Calculated properties

At the PET-OMAD-S (machine-learned potential) level, the SnGeBi2Se5(010) surface (Cm) (5.8 Å film) shows a surface energy of 0.13 J/m². At the r2SCAN level, a thin film exposing the (110) face of thorium monoselenide (about 10 Å thick, with Hf for the outermost Th) shows a calculated band gap of 0.00 eV. According to HISS, a sheet of HfW2O8 (P-3m1) (1 layer) has a calculated band gap of 6.21 eV. According to r²SCAN+SOC, La3Ni4Ga2 (C2/m) has a density of states within about 0.4 eV of the Fermi level of 0.752 states/eV per atom. At the r2SCAN level, the (100) surface of Gd2CoAl4Ge2 (I4/mmm) (4.1 Å film) (remark: doubtful: it includes the strain energy of another functional's geometry) shows a surface energy of 1.45 J/m². At the PBEsol level, the (10-10) surface of V2WB6 (P6/mmm) (13.6 Å film) shows a surface energy of 2.88 J/m². At the PBEsol+DMFT level, Mn substituting for Fe in MgFeIr2 (P4/mmm) (1 in 8) shows a largest lasting moment of a d shell in the paramagnet of 1.826 μB and a largest instantaneous moment of a d shell of 2.581 μB. According to PET-OMat-S (machine-learned potential), the (110) surface of TiPt2CuAl2 (P2/m) (7.5 Å film) has a surface energy of 1.02 J/m². According to SevenNet-0 (machine-learned potential), the V_Pd^0 defect in ScPtPd2 (P4/mmm) (32-atom cell, from the pure elements) has a defect formation energy of 1.56 eV. At the PBEsol+D3 level, the BaCF(010) surface (C2/m) (6.5 Å film) shows an electron affinity of 0.42 eV. According to LDA, the Se_Te^0 defect in HfTiSe2Te2 (P-3m1) (54-atom cell, from the pure elements) (remark: doubtful: it includes the strain energy of another functional's geometry) has a defect formation energy of -0.77 eV. At the PBEsol level, La2Nb25C27 (R-3m) (far pair) shows a density of states within about 0.4 eV of the Fermi level of 0.370 states/eV per atom.